{"formula": "Y₅Pt₃", "sg": "P6₃/mcm", "case": "r2SCAN-relaxed structure", "xc": "HSE06", "product ρλ of resistivity and mean free path (constant mean free path, along a) [×10⁻¹⁶ Ω m²]": 29.6, "product ρλ of resistivity and mean free path (constant mean free path, along c) [×10⁻¹⁶ Ω m²]": 12.2, "product ρλ of resistivity and mean free path (constant mean free path, from the conductivity's mean over directions) [×10⁻¹⁶ Ω m²]": 20.0}
{"formula": "L12 ZrPt3", "sg": "Pm-3m", "case": "r2SCAN structure", "xc": "HSE06", "product ρλ of resistivity and mean free path (constant mean free path) [×10⁻¹⁶ Ω m²]": 74.6}
{"formula": "CsCl-type AuZn", "case": "r2SCAN-relaxed structure", "xc": "LAK", "remark": "the lattice has imaginary phonons at 295 K in one or more functionals", "product ρλ of resistivity and mean free path (constant mean free path) [×10⁻¹⁶ Ω m²]": 8.29}
{"formula": "1T-tantalum carbosulfide", "case": "r2SCAN-relaxed structure", "xc": "r2SCAN + SOC", "remark": "without dispersion, so weakly bound layers or chains may lie too far apart", "product ρλ of resistivity and mean free path (constant mean free path, along a) [×10⁻¹⁶ Ω m²]": 13.8, "product ρλ of resistivity and mean free path (constant mean free path, along c) [×10⁻¹⁶ Ω m²]": 488, "product ρλ of resistivity and mean free path (constant mean free path, from the conductivity's mean over directions) [×10⁻¹⁶ Ω m²]": 20.5}